Computed values

O9 P2 Pt4 [Pnma, #62] | DFT-HSE06 | calculated direct band gap: 1.388 eV
Ni2 Ru1 [P2/m, #10] | DFT-r2SCAN | DOS near EF (about ±0.2 eV): 1.294 states/eV per atom | degree of spin polarisation around EF: -31.51 % | maximum local spin moment: 0.727 Bohr magnetons
NbMo3Se7Te [P3m1], -2% biaxial strain in the (0001) plane | r2SCAN-L | DOS near EF (about ±0.4 eV): 0.324 states/eV per atom
Ba2 Cl6 Sr1 [P-62m, #189] | AM05 | direction-averaged hole mass mh (harmonic mean): 1.239 m_0